Formula, Theory, Remark, Reaction barrier measured from the adsorbed reactant [eV]
scission of surface-bound CCHOH into surface-bound CHC and OH on Ru(0001), rev-vdW-DF2, this method missed its lab check, 0.67
the reaction cyclo[CH(O)CHCHCHCHCH]* → cyclo[CCHCHCH(O)CHCH]* + H* on Mo(110), rev-vdW-DF2, this method missed its lab check, 1.04
the reaction CN* → C* + N* on Rh(111), rev-vdW-DF2, this method missed its lab check, 1.40